DFT results

[r²SCAN+U] FeAs2O6 [No. 12]: root-mean-square displacement of Fe along one axis at 298 K = 0.073 Å, root-mean-square displacement of As along one axis at 298 K = 0.057 Å, root-mean-square displacement of O along one axis at 298 K = 0.069 Å
[r²SCAN+rVV10] ordered Hg0.25Cd0.75S [No. 215]: root-mean-square displacement of Hg along one axis at 298 K = 0.178 Å, root-mean-square displacement of Cd along one axis at 298 K = 0.148 Å, root-mean-square displacement of S along one axis at 298 K = 0.134 Å
[r²SCAN+rVV10] CaIn2SnTe4 [No. 10]: root-mean-square displacement of Ca along one axis at 298 K = 0.120 Å, root-mean-square displacement of In along one axis at 298 K = 0.133 Å, root-mean-square displacement of Sn along one axis at 298 K = 0.128 Å, root-mean-square displacement of Te along one axis at 298 K = 0.118 Å
[r²SCAN] MoAl3 [No. 12]: root-mean-square displacement of Mo along one axis at 298 K = 0.052 Å, root-mean-square displacement of Al along one axis at 298 K = 0.072 Å
[r²SCAN] hcp elemental silver: root-mean-square displacement of Ag along one axis at 298 K = 0.099 Å
[r²SCAN] Li8SnO6 [R-3]: root-mean-square displacement of Li along one axis at 298 K = 0.107 Å, root-mean-square displacement of Sn along one axis at 298 K = 0.058 Å, root-mean-square displacement of O along one axis at 298 K = 0.079 Å
[r²SCAN] KNaTiO3 [No. 15]: root-mean-square displacement of K along one axis at 298 K = 0.132 Å, root-mean-square displacement of Na along one axis at 298 K = 0.103 Å, root-mean-square displacement of Ti along one axis at 298 K = 0.080 Å, root-mean-square displacement of O along one axis at 298 K = 0.106 Å
[r²SCAN] Gd5Ru2O12 [No. 12]: root-mean-square displacement of Gd along one axis at 298 K = 0.065 Å, root-mean-square displacement of Ru along one axis at 298 K = 0.057 Å, root-mean-square displacement of O along one axis at 298 K = 0.077 Å
[r²SCAN] LiGaCl4 (lithium tetrachlorogallate) [No. 14]: root-mean-square displacement of Li along one axis at 298 K = 0.222 Å, root-mean-square displacement of Ga along one axis at 298 K = 0.161 Å, root-mean-square displacement of Cl along one axis at 298 K = 0.187 Å
[r²SCAN] CsPdF3 [No. 221]: root-mean-square displacement of Cs along one axis at 298 K = 0.107 Å, root-mean-square displacement of Pd along one axis at 298 K = 0.075 Å, root-mean-square displacement of F along one axis at 298 K = 0.114 Å
[r²SCAN] Nb2Co2AlBi [No. 122]: root-mean-square displacement of Nb along one axis at 298 K = 0.061 Å, root-mean-square displacement of Co along one axis at 298 K = 0.062 Å, root-mean-square displacement of Al along one axis at 298 K = 0.070 Å, root-mean-square displacement of Bi along one axis at 298 K = 0.061 Å
[r²SCAN+rVV10] MgSb4Te7 [No. 164]: root-mean-square displacement of Mg along one axis at 298 K = 0.123 Å, root-mean-square displacement of Sb along one axis at 298 K = 0.122 Å, root-mean-square displacement of Te along one axis at 298 K = 0.108 Å
[r²SCAN] La3ScO6 [No. 36]: root-mean-square displacement of La along one axis at 298 K = 0.073 Å, root-mean-square displacement of Sc along one axis at 298 K = 0.077 Å, root-mean-square displacement of O along one axis at 298 K = 0.092 Å
[r²SCAN+rVV10] CsBi2CuS4 [Cmc21]: root-mean-square displacement of Cs along one axis at 298 K = 0.134 Å, root-mean-square displacement of Bi along one axis at 298 K = 0.123 Å, root-mean-square displacement of Cu along one axis at 298 K = 0.141 Å, root-mean-square displacement of S along one axis at 298 K = 0.122 Å
[r²SCAN+rVV10] Sr2YAgSe4 [No. 10]: root-mean-square displacement of Ag along one axis at 298 K = 0.274 Å, root-mean-square displacement of Sr along one axis at 298 K = 0.103 Å, root-mean-square displacement of Y along one axis at 298 K = 0.095 Å, root-mean-square displacement of Se along one axis at 298 K = 0.100 Å
[r²SCAN] Ag3Bi3SnS8 [R-3m]: root-mean-square displacement of Ag along one axis at 298 K = 0.152 Å, root-mean-square displacement of Bi along one axis at 298 K = 0.115 Å, root-mean-square displacement of Sn along one axis at 298 K = 0.102 Å, root-mean-square displacement of S along one axis at 298 K = 0.128 Å
[r²SCAN+U] BaNiO2 [No. 63]: root-mean-square displacement of Ba along one axis at 298 K = 0.104 Å, root-mean-square displacement of Ni along one axis at 298 K = 0.082 Å, root-mean-square displacement of O along one axis at 298 K = 0.095 Å
[r²SCAN] SmPS4 [No. 142]: root-mean-square displacement of Sm along one axis at 298 K = 0.098 Å, root-mean-square displacement of P along one axis at 298 K = 0.094 Å, root-mean-square displacement of S along one axis at 298 K = 0.112 Å
[r²SCAN] BaSnSi3O9 [P-6c2]: root-mean-square displacement of Ba along one axis at 298 K = 0.106 Å, root-mean-square displacement of Sn along one axis at 298 K = 0.065 Å, root-mean-square displacement of Si along one axis at 298 K = 0.065 Å, root-mean-square displacement of O along one axis at 298 K = 0.093 Å
[r²SCAN+rVV10] CsGd2Ag3Te5 [No. 63]: root-mean-square displacement of Cs along one axis at 298 K = 0.140 Å, root-mean-square displacement of Ag along one axis at 298 K = 0.148 Å, root-mean-square displacement of Gd along one axis at 298 K = 0.109 Å, root-mean-square displacement of Te along one axis at 298 K = 0.111 Å
[r²SCAN] L12 TaRh3: root-mean-square displacement of Ta along one axis at 298 K = 0.056 Å, root-mean-square displacement of Rh along one axis at 298 K = 0.054 Å
[r²SCAN] BeP2 (beryllium diphosphide) [No. 14]: root-mean-square displacement of Be along one axis at 298 K = 0.083 Å, root-mean-square displacement of P along one axis at 298 K = 0.071 Å
[r²SCAN] Ca7Mg2N6 [No. 12]: root-mean-square displacement of Ca along one axis at 298 K = 0.100 Å, root-mean-square displacement of Mg along one axis at 298 K = 0.084 Å, root-mean-square displacement of N along one axis at 298 K = 0.097 Å
[r²SCAN] Sr2YCu2GaO7 [No. 46]: root-mean-square displacement of Sr along one axis at 298 K = 0.087 Å, root-mean-square displacement of Y along one axis at 298 K = 0.068 Å, root-mean-square displacement of Cu along one axis at 298 K = 0.072 Å, root-mean-square displacement of Ga along one axis at 298 K = 0.074 Å, root-mean-square displacement of O along one axis at 298 K = 0.090 Å
[r²SCAN+U] ErCrTeO6 [No. 163]: root-mean-square displacement of Er along one axis at 298 K = 0.064 Å, root-mean-square displacement of Cr along one axis at 298 K = 0.058 Å, root-mean-square displacement of Te along one axis at 298 K = 0.052 Å, root-mean-square displacement of O along one axis at 298 K = 0.074 Å
[r²SCAN+U] double perovskite Ba2CoWO6: root-mean-square displacement of Ba along one axis at 298 K = 0.077 Å, root-mean-square displacement of Co along one axis at 298 K = 0.070 Å, root-mean-square displacement of W along one axis at 298 K = 0.056 Å, root-mean-square displacement of O along one axis at 298 K = 0.084 Å
[r²SCAN+U] La2FeSbO7 [Imma]: root-mean-square displacement of La along one axis at 298 K = 0.081 Å, root-mean-square displacement of Fe along one axis at 298 K = 0.070 Å, root-mean-square displacement of Sb along one axis at 298 K = 0.052 Å, root-mean-square displacement of O along one axis at 298 K = 0.078 Å
[r²SCAN] Ba2Cu2HfS5 [No. 12]: root-mean-square displacement of Ba along one axis at 298 K = 0.107 Å, root-mean-square displacement of Cu along one axis at 298 K = 0.116 Å, root-mean-square displacement of Hf along one axis at 298 K = 0.093 Å, root-mean-square displacement of S along one axis at 298 K = 0.092 Å
[r²SCAN] Ag2BiAlS4 [Pmn21]: root-mean-square displacement of Ag along one axis at 298 K = 0.187 Å, root-mean-square displacement of Bi along one axis at 298 K = 0.147 Å, root-mean-square displacement of Al along one axis at 298 K = 0.125 Å, root-mean-square displacement of S along one axis at 298 K = 0.141 Å
[r²SCAN] SrTi(PO4)2 [C2/c]: root-mean-square displacement of Sr along one axis at 298 K = 0.096 Å, root-mean-square displacement of Ti along one axis at 298 K = 0.072 Å, root-mean-square displacement of P along one axis at 298 K = 0.072 Å, root-mean-square displacement of O along one axis at 298 K = 0.096 Å
[r²SCAN] Y6AsO12 [No. 148]: root-mean-square displacement of Y along one axis at 298 K = 0.075 Å, root-mean-square displacement of As along one axis at 298 K = 0.061 Å, root-mean-square displacement of O along one axis at 298 K = 0.082 Å
[r²SCAN+rVV10] CdPo (cadmium polonide) [No. 216]: root-mean-square displacement of Cd along one axis at 298 K = 0.185 Å, root-mean-square displacement of Po along one axis at 298 K = 0.156 Å